| crystal | symmetry | functional | net magnetization [μB/atom] |
|---|---|---|---|
| AuGeTe | Pmn2₁ | DFT-r2SCAN | 0.00 |
| GaSiO₃ | P3̄1m | DFT-r2SCAN | 0.00 |